Simulation summary

RPBE predicts that hexagonal Laves phase HfFe2 (15 GPa) has a DOS within ~0.4 eV of E_F of 0.843 states/eV per atom, a spin polarization near E_F of -6.51 % and a largest single-site spin moment (m_max) of 1.686 μ_B. vdW-DF2 predicts that tetragonal Co7PtPd6 (space group P4/mmm) (8 GPa) has a DOS within ~0.4 eV of E_F of 1.142 states/eV per atom, a spin polarization near E_F of -73.77 % and a largest single-site spin moment (m_max) of 1.804 μ_B. PBE predicts that delta-molybdenum mononitride (space group P6_3mc) ((0001)-plane biaxial strain: +0.75%) has a DOS within ~0.4 eV of E_F of 0.399 states/eV per atom, an E_strained − E_unstrained of 1.875 meV/atom and an average of the two in-plane principal stresses (tension taken as positive) of 4.358 GPa. LAK predicts that Nb5ZrN6 (space group P-3m1) (on the lattice of Hf5ZrN6) has a DOS within ~0.4 eV of E_F of 0.492 states/eV per atom. PBEsol gives monoclinic Nb2TiVSe8 (space group C2/m) ((001)-plane biaxial strain: +1.5%) a DOS within ~0.4 eV of E_F of 0.597 states/eV per atom, a spin polarization near E_F of 29.80 %, a largest single-site spin moment (m_max) of 1.408 μ_B, an E_strained − E_unstrained of 3.358 meV/atom and an average of the two in-plane principal stresses (tension taken as positive) of 1.850 GPa. optB88-vdW predicts that monoclinic HfZrN (space group Pm) has a DOS within ~0.4 eV of E_F of 0.483 states/eV per atom. PBEsol gives LuScFe4O8 (space group C2/m) (remark: not the ground state) a DOS within ~0.4 eV of E_F of 0.505 states/eV per atom, a spin polarization near E_F of -56.30 % and a largest single-site spin moment (m_max) of 3.503 μ_B. PBEsol predicts that hexagonal ZrMoO2 (space group P-6) has a DOS within ~0.4 eV of E_F of 0.661 states/eV per atom. r2SCAN gives orthorhombic ZrMnSn2 (space group Pmm2) (NSP calculation) a DOS within ~0.4 eV of E_F of 0.871 states/eV per atom. PBE gives YCrO4 (space group I41/a) (+2% biaxial strain in the (001) plane, other dimensions held) a DOS within ~0.4 eV of E_F of 0.341 states/eV per atom, a spin polarization near E_F of 96.98 %, a largest single-site spin moment (m_max) of 0.769 μ_B, an E_strained − E_unstrained of 9.743 meV/atom and an average of the two in-plane principal stresses (tension taken as positive) of 6.438 GPa. LDA gives HfZrTiN3 (space group P-3m1) (P-3m1 order with 33% unlike pairs) a DOS within ~0.4 eV of E_F of 0.336 states/eV per atom. r2SCAN gives PdSe (space group P42/m) (remark: doubtful) a DOS within ~0.4 eV of E_F of 0.177 states/eV per atom. r²SCAN+rVV10 predicts that klockmannite copper(II) selenide (2.5 GPa) has a DOS within ~0.4 eV of E_F of 0.305 states/eV per atom. PBE predicts that cubic Fe3N4 (space group Fd-3m) has a DOS within ~0.4 eV of E_F of 0.668 states/eV per atom, a spin polarization near E_F of -25.57 % and a largest single-site spin moment (m_max) of 1.453 μ_B. rSCAN predicts that monoclinic WMo2HfTe8 (space group Pm) has a DOS within ~0.4 eV of E_F of 0.384 states/eV per atom. PBE predicts that MoNb2N3 (space group C2/m) has a DOS within ~0.4 eV of E_F of 0.410 states/eV per atom. PBE gives orthorhombic Au2CuSn3 (space group Cmc2_1) ((001)-plane biaxial strain: -1%) a DOS within ~0.4 eV of E_F of 0.370 states/eV per atom and an average of the two in-plane principal stresses (tension taken as positive) of -1.434 GPa. PBEsol predicts that tetragonal Hf2NbTiO8 (space group P-42m) ((001)-plane biaxial strain: -1.5%) (remark: doubtful) has a DOS within ~0.4 eV of E_F of 0.379 states/eV per atom. LDA gives monoclinic GaTaTe4 (space group P2/m) (at the lattice parameters of GaVTe4) a DOS within ~0.4 eV of E_F of 0.457 states/eV per atom. LDA predicts that tetragonal IrAgNiAl9 (space group P4mm) (remark: doubtful) has a DOS within ~0.4 eV of E_F of 0.370 states/eV per atom. PBEsol predicts that tetragonal Ca2Mn2N (space group P4/mmm) ((001)-plane biaxial strain: +1%) has a DOS within ~0.4 eV of E_F of 0.855 states/eV per atom. r2SCAN predicts that Nb4C3N (space group Fmm2) has a DOS within ~0.4 eV of E_F of 0.622 states/eV per atom. rev-vdW-DF2 predicts that NbWSn2Te8 (space group P3m1) (at 6 GPa) has a DOS within ~0.4 eV of E_F of 0.546 states/eV per atom. PBE+D3(BJ) predicts that Mo3ReS8 (space group Pmm2) (-1% biaxial strain in the (010) plane) has a DOS within ~0.4 eV of E_F of 0.234 states/eV per atom, an E_strained − E_unstrained of 2.725 meV/atom and an average of the two in-plane principal stresses (tension taken as positive) of -2.441 GPa. revTPSS gives hexagonal HfZrAu2Al2 (space group P-62m) a DOS within ~0.4 eV of E_F of 0.456 states/eV per atom. PBE gives tetragonal MgPb2Zn3S6 (space group P4/mmm) (remark: doubtful) a DOS within ~0.4 eV of E_F of 0.189 states/eV per atom. GFN1-xTB (tight binding) gives orthorhombic NbMoS4 (space group Pmma) (2 GPa) a DOS within ~0.4 eV of E_F of 0.570 states/eV per atom. PBEsol gives NbWTi2O8 (space group Pm) (+3.6% biaxial strain in the (100) plane, other dimensions held) a DOS within ~0.4 eV of E_F of 0.499 states/eV per atom, an E_strained − E_unstrained of 41.19 meV/atom and an average of the two in-plane principal stresses (tension taken as positive) of 15.78 GPa. r2SCAN gives monoclinic W4Mo2Ir3Ag3 (space group Pm) ((001)-plane biaxial strain: -2%) a DOS within ~0.4 eV of E_F of 0.589 states/eV per atom, an E_strained − E_unstrained of 20.41 meV/atom and an average of the two in-plane principal stresses (tension taken as positive) of -10.46 GPa. rev-vdW-DF2 predicts that trigonal Al4B2N3Sb3 (space group P3m1) has a DOS within ~0.4 eV of E_F of 0.231 states/eV per atom. PBE gives orthorhombic PdNi (space group Pmmn) (alternating spin-up and spin-down (110) planes) (remark: doubtful) a DOS within ~0.4 eV of E_F of 1.888 states/eV per atom. PBE gives monoclinic TaNbO4 (space group P2_1/c) (+3% strain along the [100] axis, no transverse cell relaxation) a DOS within ~0.4 eV of E_F of 0.440 states/eV per atom.